LDA+U predicts that a freestanding sheet of MoCrO6 (ε_biax = +1% in plane) (remark: doubtful) has an electron affinity (EA) of 7.8 eV.
r²SCAN+rVV10 gives a freestanding sheet of thallous iodide (TlI) (ε_biax = +1.5% in plane) an electron affinity (EA) of 2.3 eV.
hybrid DFT (HSE06) gives a freestanding sheet of InYTe2Cl2 (ε_biax = +4.8% in plane) (remark: doubtful) an electron affinity (EA) of 3.8 eV.
SCAN predicts that a freestanding sheet of WAsBr (remark: doubtful) has an electron affinity (EA) of 5.1 eV.
RPBE predicts that a freestanding sheet of TiZrSe4 (ε_biax = +1% in plane) has an electron affinity (EA) of 5.3 eV.
r²SCAN+rVV10 gives a freestanding sheet of germanium monoselenide (GeSe) (ε_biax = +0.75% in plane) an electron affinity (EA) of 3.4 eV.
LAK gives a freestanding sheet of TiZrPt2S8 an electron affinity (EA) of 5.4 eV.
RPBE+D3 gives a freestanding sheet of BiSbSeTe2 (remark: doubtful) an electron affinity (EA) of 4.4 eV.
DFT (PBE) gives a freestanding sheet of Sn3ZrS8 (+1.5% in-plane uniaxial strain perpendicular to the shortest lattice vector) an electron affinity (EA) of 5.9 eV.
DFT (PBEsol) gives a sheet of HfSn2S4Se2 (+2.4% biaxial strain in its plane) (remark: doubtful) an electron affinity (EA) of 5.9 eV.
DFT (PBEsol) gives a freestanding sheet of ScInS3 (remark: doubtful) an electron affinity (EA) of 4.7 eV.
hybrid DFT (HSE06) gives a freestanding sheet of Sn4S3Se (remark: doubtful) an electron affinity (EA) of 3.1 eV.